Calculated properties

We ran PBEsol on InF3 (R-3c) (started as R32) and found that its energy relative to the R3̄c phase is 0.00 meV per atom. When cubic perovskite NaMoO₃ is calculated with PET-MAD-S 1.6 (machine-learned potential), the energy relative to the R3̄c phase is 2.45 meV per atom. We ran r2SCAN on LaAgO3 (R-3c) (started as R3c) and found that its energy relative to the R3̄c phase is 0.00 meV per atom. When YScO₃ (I4/mcm) is calculated with WC (remark: doubtful: it includes the strain energy of another functional's geometry), the energy relative to the R3̄c phase is 96.26 meV per atom. When Y₂O₃ (P2₁/m) is calculated with PBE, the energy relative to the R3̄c phase is 39.06 meV per atom. We ran SCAN on LaAlO3 (I4/mcm) (remark: doubtful: it includes the strain energy of another functional's geometry) and found that its energy relative to the R3̄c phase is 0.35 meV per atom. When LiNbO₃ (C2/m) is calculated with PBE, the energy relative to the R3̄c phase is 9.94 meV per atom. When Sc₂O₃ (R3̄) is calculated with PBE (remark: doubtful: it includes the strain energy of another functional's geometry), the energy relative to the R3̄c phase is 47.44 meV per atom. We ran MACE-MPA-0 (machine-learned potential) on ScAlO3 (C2/c) and found that its energy relative to the R3̄c phase is -0.15 meV per atom. We ran TPSS on Al₂O₃ (R3̄) (remark: doubtful: it includes the strain energy of another functional's geometry) and found that its energy relative to the R3̄c phase is 75.82 meV per atom. When YAlO₃ (R3̄c) (initial space group R3c) is calculated with PBE, the energy relative to the R3̄c phase is 0.00 meV per atom. When rhombohedral LaGaO₃ (initial space group R3c) is calculated with PBE, the energy relative to the R3̄c phase is 0.00 meV per atom. When In₂O₃ (R3̄) is calculated with PBE+D3, the energy relative to the R3̄c phase is 69.63 meV per atom. We ran PBE+U on CuNbO₃ (R3c) (remark: doubtful: it includes the strain energy of another functional's geometry) and found that its energy relative to the R3̄c phase is -5.54 meV per atom. When monoclinic Ga₂O₃ is calculated with WC (remark: doubtful: it includes the strain energy of another functional's geometry), the energy relative to the R3̄c phase is 44.86 meV per atom. When LiBiO₃ (C2/m) is calculated with MACE-MPA-0 (machine-learned potential), the energy relative to the R3̄c phase is 12.46 meV per atom. When YTiO₃ (P6₃/mmc) is calculated with vdW-DF2 (remark: doubtful: it includes the strain energy of another functional's geometry), the energy relative to the R3̄c phase is -69.59 meV per atom. We ran r2SCAN on NaBiO3 (R3c) (started as R3c) and found that its energy relative to the R3̄c phase is -6.98 meV per atom. We ran SevenNet-0+D3(BJ) (machine-learned potential) on LaInO₃ (Imma) and found that its energy relative to the R3̄c phase is -10.65 meV per atom. When AlCl₃ (Pm3̄m) is calculated with r2SCAN, the energy relative to the R3̄c phase is 175.7 meV per atom. When cubic perovskite LaCuO₃ (initial space group P4/mmm) is calculated with LDA (remark: doubtful: it includes the strain energy of another functional's geometry), the energy relative to the R3̄c phase is 10.65 meV per atom.